When SnInAg6 (Pmm2) is calculated with CHGNet 0.3.0 (machine-learned potential), the volume is 20.2 Å³/atom. We ran PBE+U on TaCrTlO6 (Ima2) and found that its unit-cell edge length a is 7.260 Å, its b-axis lattice constant is 9.093 Å and its c lattice constant is 8.807 Å. We ran PBEsol on In4Al2P3Sb3 (Cm) and found that its average nearest-neighbor distance at the 4-coordinate Sb site is 2.722 Å. When TaIrCo2 (P4/mmm) is calculated with PBEsol, the E_f is -0.42 eV per atom.